- amorphous In-Zn mixed oxide with a molar In-to-Zn ratio of 2:1, H atom (of a hydroxyl; nearest O at 0.983 and 1.65 Å; its O has Zn at 2.05 Å (which has 4 O), In at 2.13 Å (6 O), In at 2.26 Å (5 O)) at interstitial H (charge -1; as a hydroxyl; nearest metals In at 2.4 Å, In at 2.5 Å, Zn at 2.6 Å, In at 2.7 Å and In at 2.8 Å): r2SCAN (remark: such values missed their lab check, which had only other elements; a learned potential made the glass; it may ionize in a larger cell; metals trap two of the electrons, and in HSE06 such forms are almost never as stable as charge +1; includes a lasting rearrangement of the glass) quadrupolar coupling C_Q(²H) 0.224 MHz, asymmetry parameter of the nuclear quadrupole interaction 0.10